First-principles data

[HSE06 ΔSCF on r2SCAN geometries] amorphous In-Ga-Zn oxide (In:Ga:Zn = 2:3:1), O atom (neighbours Ga at 1.92 Å (which has 4 O), Ga at 1.95 Å (5 O), In at 2.19 Å (6 O), Zn at 2.39 Å (4 O); 2.42 Å from the defect) at interstitial H (charge -1; as H on metal; nearest metals Zn at 1.7 Å, Ga at 2.0 Å, In at 2.2 Å, In at 2.3 Å and Zn at 2.9 Å) (remark: not checked against measurements; a learned potential made the glass; usually not the lowest form at this charge; without the cell's charged background, about 0.2 eV higher per unit of positive charge): O 1s XPS binding energy shift vs. the mean over O atoms in the defect-free film = -0.24 eV
[LAK ΔSCF on r2SCAN geometries] In-Zn-O in the amorphous phase (In:Zn at. ratio 1:5), O atom (neighbours Zn at 1.91 Å (which has 3 O), Zn at 2.07 Å (4 O), Zn at 2.14 Å (4 O), In at 2.14 Å (5 O); 2.35 Å from the defect) at an O vacancy (charge +2; the missing O was bonded to 1 In and 3 Zn; nearest metals Zn at 1.7 Å, Zn at 1.9 Å, Zn at 2.5 Å, In at 2.7 Å and Zn at 3.3 Å) (remark: not checked against measurements; a learned potential made the glass; includes a lasting rearrangement of the glass; without the cell's charged background, about 0.2 eV higher per unit of positive charge): O 1s XPS binding energy shift vs. the mean over O atoms in the defect-free film = 0.80 eV
[r2SCAN ΔSCF] Ga-Zn-O in the amorphous phase (Ga:Zn at. ratio 1:2), O atom (neighbours Zn at 1.80 Å (which has 3 O), Ga at 1.89 Å (4 O), Zn at 1.99 Å (5 O), Zn at 2.16 Å (4 O); 3.59 Å from the defect) at an O vacancy (charge +2; the missing O was bonded to 1 Ga and 3 Zn; nearest metals Zn at 2.5 Å, Zn at 2.7 Å, Zn at 2.8 Å, Zn at 2.9 Å and Ga at 3.0 Å) (remark: not checked against measurements; a learned potential made the glass; includes a lasting rearrangement of the glass; without the cell's charged background, about 0.2 eV higher per unit of positive charge): O 1s XPS binding energy shift vs. the mean over O atoms in the defect-free film = 0.01 eV
[HSE06 ΔSCF on r2SCAN+rVV10 geometries] α-cristobalite SiO2(101) slab terminated by 2.4 Me3SiO and 2.4 OH groups per nm² of surface, O atom (in a molecule with no bond to the surface; bonded to H and P; donating an H bond to O; one of 2 alike) of intact adsorbed BuPO3H2, adsorbate coverage of 0.61 per nm² (remark: not checked against measurements; one of several forms of this termination): core-level O 1s binding-energy shift (relative to O bonded to H and P in gaseous BuPO3H2) = -1.68 eV